Calculated properties

compound  space group  case  functional  remark  result
orthorhombic HfMnSi  #62  -  PBEsol  -  density of states within about 0.4 eV of the Fermi level 0.698 states/eV per atom; largest spin moment on one atom 1.549 μB
orthorhombic FeCoNi₄  #25  neutral point defect Ni_Fe, 36-atom host supercell  r²SCAN  -  density of states within about 0.4 eV of the Fermi level 0.856 states/eV per atom; spin polarisation near the Fermi level -67.81 %; net spin moment of the cell 43.61 μB; largest spin moment on one atom 3.085 μB
CoPtNi3Al3  P4mm  (110) surface, 10.0 Å film  r²SCAN  -  work function 4.9 eV
Sc2RuPd  P4/mmm  (110) surface, 4.6 Å film  HSE06  doubtful: it includes the strain energy of another functional's geometry  surface energy 1.7 J/m2
triclinic ordered Ba₂InTe₀.₅Se₃.₅  #1  -  PET-OMAD-S (machine-learned potential)  -  shear modulus (Hill average) 14.26 GPa; Young's modulus (Hill average) 37.20 GPa; highest zone-centre vibration of the computed cell 227.8 cm⁻¹; Poisson's ratio (Hill average) 0.304; longitudinal speed of sound in a polycrystal 3.026 km/s; transverse speed of sound in a polycrystal 1.606 km/s
(010) orthorhombic ordered Cd₀.₇₅Hg₀.₂₅Se surface  #26  film thickness 14.9 Å  HSE06  -  ionization energy 6.1 eV
PdNi2P  Cmcm  (010) surface, 8.3 Å film  r²SCAN  -  density of states within about 0.2 eV of the Fermi level 0.587 states/eV per atom
SrAg5  F-43m  neutral O interstitial, 24-atom cell, Ag-rich  LDA  doubtful: it includes the strain energy of another functional's geometry  formation energy -2.5 eV
Hf2FePdCu2Al2  Pmm2  Au substituting for Pd, 1 in 4  PBEsol  -  substitution energy 0.5 eV
monoclinic Y₂CoIn₂  #12  -  PBEsol  -  volume 23 Å³/atom
triclinic ordered RbAsS₀.₅Se₁.₅  #1  neutral point defect Sᵢ, 32-atom supercell, referenced to the pure elements  PET-MAD-S 1.6 (machine-learned potential)  -  formation energy 0.3 eV
orthorhombic Ca₅Ag₂Al  #69  point defect Ge_Al, substituted fraction x = 1/4  vdW-DF-cx  -  density of states within about 0.4 eV of the Fermi level 0.682 states/eV per atom